Calculations on the (112̄0) surface plane of Ag (metallic silver) in R3̄m (film 4.3 angstroms in thickness) with WC yield a density of states N(E) averaged over approximately EF ± 0.2 eV of 0.312 states/eV per atom.
Calculations on rutile molybdenum(IV) oxide with DFT-PBE yield a density of states N(E) averaged over approximately EF ± 0.2 eV of 0.307 states/eV per atom, a spin polarization around the Fermi energy of 66.75 % and a highest spin moment of any atom of 1.810 μB.
With vdW-DF, we obtain for the (100) surface of HfZrSi2 in P21/m (10.6 Å film) a density of states N(E) averaged over approximately EF ± 0.2 eV of 0.509 states/eV per atom.
Calculations on AgNi (110) in Pm3̄m (film 8.5 angstroms in thickness) with DFT-PBEsol yield a density of states N(E) averaged over approximately EF ± 0.2 eV of 1.386 states/eV per atom and a highest spin moment of any atom of 0.455 μB.
With DFT-PBE, we obtain for NiIrSi₂ in Pmn2₁ a density of states N(E) averaged over approximately EF ± 0.2 eV of 0.181 states/eV per atom.
With DFT-PBEsol, we obtain for the (100) surface of HfNiGeSi in Pmn21 (7.8 Å film) a density of states N(E) averaged over approximately EF ± 0.2 eV of 0.445 states/eV per atom.
With DFT-PBEsol, we obtain for Cu₂Ni (010) in Immm (film 14.1 angstroms in thickness) a density of states N(E) averaged over approximately EF ± 0.2 eV of 0.752 states/eV per atom.
Calculations on AlY₂Si₂ (100) in Immm (film 8.1 angstroms in thickness) with DFT-PBE (remark: doubtful) yield a density of states N(E) averaged over approximately EF ± 0.2 eV of 0.636 states/eV per atom.
Calculations on D022 titanium trialuminide (100) in I4/mmm (film 7.6 angstroms in thickness) with DFT-PBE yield a density of states N(E) averaged over approximately EF ± 0.2 eV of 0.735 states/eV per atom.
With DFT-PBE, we obtain for Sn₂CGe in P3m1 a density of states N(E) averaged over approximately EF ± 0.2 eV of 0.214 states/eV per atom and a mean carrier speed at the Fermi energy of 3.944 10⁵ m/s.
As measured, CoFe (Pm-3m) has an ordered moment of 2.8 μB (for Fe, ordered alloy, approximate, neutron diffraction and magnetization). Calculations on B2 CoFe in Pm-3m with PW91 yield a density of states N(E) averaged over approximately EF ± 0.2 eV of 0.734 states/eV per atom, a spin polarization around the Fermi energy of -63.12 % and a highest spin moment of any atom of 2.741 μB.
Calculations on the (001) surface of PdSe2 in Pa-3 (6.3 Å film) with DFT-PBEsol yield a density of states N(E) averaged over approximately EF ± 0.2 eV of 0.246 states/eV per atom.
Calculations on FeMnVTi (110) in P4mm (film 8.1 angstroms in thickness) with DFT-PBEsol (remark: doubtful) yield a density of states N(E) averaged over approximately EF ± 0.2 eV of 1.035 states/eV per atom.
Calculations on ordered Hf₀.₅Ti₀.₅GeSi (100) in C2 (film 6.6 angstroms in thickness) with DFT-PBEsol yield a density of states N(E) averaged over approximately EF ± 0.2 eV of 0.592 states/eV per atom.
With PW91, we obtain for MgTi (110) in Pm3̄m (film 11.8 angstroms in thickness) a density of states N(E) averaged over approximately EF ± 0.2 eV of 1.508 states/eV per atom.
With rev-vdW-DF2, we obtain for Mo₂W₂Ta in C2/m a density of states N(E) averaged over approximately EF ± 0.2 eV of 0.448 states/eV per atom.
Calculations on a sheet of PdTiMoS6 in Cm (2 layers) with PBE+D3(BJ) yield a density of states N(E) averaged over approximately EF ± 0.2 eV of 0.230 states/eV per atom.
Calculations on WVSi₄ in C2/m with DFT-PBEsol yield a density of states N(E) averaged over approximately EF ± 0.2 eV of 0.327 states/eV per atom.
Calculations on a sheet of MnPSe3 in C2/m (2 layers) with DFT (LDA) yield a density of states N(E) averaged over approximately EF ± 0.2 eV of 0.420 states/eV per atom, a spin polarization around the Fermi energy of 55.05 % and a highest spin moment of any atom of 3.932 μB.
With DFT (LDA), we obtain for SnTiS₄ in P2/m a density of states N(E) averaged over approximately EF ± 0.2 eV of 0.201 states/eV per atom.
With DFT (LDA), we obtain for ZrGe in Pnma (remark: doubtful) a density of states N(E) averaged over approximately EF ± 0.2 eV of 0.234 states/eV per atom.
Calculations on the (110) surface plane of Ac (actinium) in Fm3̄m (film 5.9 angstroms in thickness) with DFT-r2SCAN (remark: doubtful) yield a density of states N(E) averaged over approximately EF ± 0.2 eV of 1.975 states/eV per atom.
Calculations on GeSiCSn in R3m with DFT-PBE yield a density of states N(E) averaged over approximately EF ± 0.2 eV of 0.041 states/eV per atom.
With DFT-PBE, we obtain for VMnN₂ (112̄0) in R3̄m (film 4.3 angstroms in thickness) a density of states N(E) averaged over approximately EF ± 0.2 eV of 0.610 states/eV per atom and a spin polarization around the Fermi energy of 2.14 %.